According to r²SCAN+U, triclinic Co1 O7 P2 Ra1 (P-1) has a sizes of spin moments (with spin-orbit coupling, Co) of 2.58 μB.
According to r²SCAN shifted to the HSE06 gap, LaGaOS2 (Pca21) has an onset of direct absorption at 1 per μm of 4.01 eV, a theoretical onset above band gap of 0.43 eV, an onset of direct absorption at 10 per μm of 4.46 eV, a direct absorption at 589 nm of 0.00 per μm and an efficiency of an ideal solar cell 0.5 μm thick by direct absorption of 0.1 %.
According to r²SCAN, Sc4Pd3Ga (R-3m) has a resistivity times mean free path along worst axis of 16.8 ×10⁻¹⁶ Ω m².
According to r²SCAN, trigonal palladium indium selenide (Pd2InSe3) (P-3m1) has a resistivity times mean free path along worst axis of 32.1 ×10⁻¹⁶ Ω m².
At the r²SCAN level, monoclinic Zr-Pd-Sn compound ZrPd8Sn2 (C2/m) shows a formation energy of -0.57 eV/atom.
According to r²SCAN, orthorhombic praseodymium rhodium silicide (PrRhSi2) (Cmcm) has a formation energy of -0.98 eV/atom.
According to r²SCAN, orthorhombic ordered Ta0.5Nb0.5As (Imm2) has a bulk modulus of 179 GPa.
According to r²SCAN, VW2Mo (Fm-3m) has a colour CIELAB (L*) of 80, a colour CIELAB (a*) of 1, a colour CIELAB (b*) of 2 and a colour CIELAB (C*) of 2.
According to r²SCAN+U, monoclinic lithium iron indium oxide (Li3FeIn2O6) (C2/m) has an electron mass (along b) of 3.0 m_e and an electron mass (along a) of 5.3 m_e.
According to r²SCAN+rVV10, RbLiWS4 (P21/m) has an electron density of states mass of 2.0 m_e, an effective density of conduction states at 300 K of 6.8e+19 per cm³, a distance to the next conduction band of 0.17 eV, a hole mass of 1.7 m_e, a hole density of states mass of 2.6 m_e and an effective density of valence states at 300 K of 1.1e+20 per cm³.
According to r²SCAN, trigonal silver scandium molybdenum oxide (AgScMo2O8) (P-3m1) has a formation energy of -2.25 eV/atom.
At the HSE level, orthorhombic Cl2 F6 Os1 Rb1 (Pmmn) shows a theoretical band gap of 3.62 eV.
At the r²SCAN+rVV10 level, CrGeON (P4/nmm) shows a field gradient Vzz (Cr) of 7.79 ×10²¹ V/m², a field gradient's asymmetry (Cr) of 0.00, a quadrupole coupling size (Cr) of 28.2 MHz, a highest NQR line (Cr) of 14.1 MHz, a field gradient Vzz (Ge) of -10.5 ×10²¹ V/m² and a field gradient's asymmetry (Ge) of 0.00.
At the r²SCAN level, hexagonal Zr-Ru-Sn compound ZrRuSn (P-62m) shows a formation energy of -0.59 eV/atom.
At the r²SCAN level, monoclinic Fe2 La2 N1 Si2 (C2/m) shows a states at the Fermi level of 0.38 per eV per atom.
At the r²SCAN level, orthorhombic Zr-Au-Al compound Zr2AuAl (Pmmm) shows an interband ε2 (3 eV) of 13 and an interband ε2 (5 eV) of 8.8.
According to r²SCAN, orthorhombic yttrium scandium sulfide (YSc3S4) (Cmmm) has an interband ε2 (0.5 eV) of 8.0, an interband ε2 (0.75 eV) of 3.1, an interband ε2 (1 eV) of 2.1, an interband ε2 (1.25 eV) of 1.8, an interband ε2 (1.5 eV) of 1.6 and an interband ε2 (2 eV) of 1.4.
According to r²SCAN+U, K2NiF4-type Sr2CoO4 has a mean Bader charge (Sr) of 1.60 e, a mean Bader charge (Co) of 1.75 e and a mean Bader charge (O) of -1.24 e.
At the r²SCAN+rVV10 level, triclinic B1 O1 S1 (P1) shows a nearest neighbours (B–O) of 1.37 Å and a nearest neighbours (B–S) of 1.83 Å.
According to r²SCAN, rhombohedral ordered LiHg0.5Zn0.5F3 (R3) has an electrons per atom (filled shells, Hg 5d) of 9.9, a band centre from the valence band top (filled shells, Hg 5d) of -3.56 eV, an electrons per atom (filled shells, Zn 3d) of 10, a band centre from the valence band top (filled shells, Zn 3d) of -2.71 eV, an electrons per atom (filled shells, F 2p) of 5.8 and a band centre from the valence band top (filled shells, F 2p) of -2.21 eV.
At the r²SCAN+U level, monoclinic cobalt niobium oxide (Co3NbO8) (Cc) shows a Curie Weiss temperature of -12 K.
At the r²SCAN level, L12 La3In (Pm-3m) shows a field gradient Vzz (La) of 15.0 ×10²¹ V/m², a field gradient's asymmetry (La) of 0.00, a quadrupole coupling size (La) of 74.7 MHz, a highest NQR line (La) of 16.0 MHz and a field gradient Vzz (In) of 0.00 ×10²¹ V/m².
According to r²SCAN+rVV10, MgTe (P63/mmc) has an electron effective mass of 0.26 m_e.
According to r²SCAN, hexagonal C3 Sb1 Ti4 (P63/mmc) has a states at the Fermi level per eV per atom of its element (Ti 3d) of 0.41, a states at the Fermi level per eV per atom of its element (C 2p) of 0.056, a states at the Fermi level per eV per atom of its element (Sb 5s) of 0.022 and a states at the Fermi level per eV per atom of its element (Sb 5p) of 0.27.
According to r²SCAN+U+rVV10, monoclinic actinium manganese iodide (AcMn2I8) (C2/m) has a field gradient Vzz (Mn) of -1.70 ×10²¹ V/m², a field gradient's asymmetry (Mn) of 0.93, a quadrupole coupling size (Mn) of 13.6 MHz, a highest NQR line (Mn) of 3.64 MHz, a field gradient Vzz (Ac) of -9.93 ×10²¹ V/m² and a field gradient's asymmetry (Ac) of 0.15.
According to r²SCAN+rVV10, triclinic lanthanum iridium bromide (La6IrBr10) (P-1) has a mean Bader basin volume (La) of 23.8 Å³, a mean Bader basin volume (Ir) of 38.3 Å³ and a mean Bader basin volume (Br) of 40.9 Å³.
According to r²SCAN, rhombohedral magnesium rhodium silicide (MgRh3Si7) (R-3c) has a bulk modulus of 160 GPa.
At the r²SCAN level, Mg6InSn2 (Immm) shows a states at Fermi level with spin-orbit coupling of 0.43 per eV per atom.
At the r²SCAN level, orthorhombic La-Ru-In compound La2RuIn (Cmcm) shows a field gradient Vzz (La) of -6.42 ×10²¹ V/m², a field gradient's asymmetry (La) of 0.22, a quadrupole coupling size (La) of 32.0 MHz, a highest NQR line (La) of 6.82 MHz, a field gradient Vzz (Ru) of -15.2 ×10²¹ V/m² and a field gradient's asymmetry (Ru) of 0.14.
At the r²SCAN level, tetragonal scandium nickel silicide (Sc2NiSi2) (P4/mbm) shows an electrons per atom (filled shells, Sc 3d) of 2.0, a band centre from the Fermi level (filled shells, Sc 3d) of -1.88 eV, an electrons per atom (filled shells, Ni 3d) of 8.8, a band centre from the Fermi level (filled shells, Ni 3d) of -2.22 eV, an electrons per atom (filled shells, Si 3p) of 3.1 and a band centre from the Fermi level (filled shells, Si 3p) of -3.29 eV.
According to r²SCAN, tetragonal Sc-Mg-Ir compound Sc3MgIr2 (P4/mmm) has a permittivity at 633 nm (ε1) of -3.1 and a permittivity at 633 nm (ε2) of 14.
According to r²SCAN, trigonal magnesium scandium sulfide (MgSc2S3) (P-3m1) has an absorption of a small sphere in water (400 to 700 nm) of 30 μm²/μm³ and an absorption of a small sphere in water (700 to 1350 nm) of 14 μm²/μm³.